DFT results

CuAgZnSiSe2Te2 [C2] by PBEsol -> ΔH_mix relative to Cu₂ZnSiSe₂Te₂ (Fmm2) and Ag₂ZnSiSe₂Te₂ (Fmm2) 3.472 meV atom⁻¹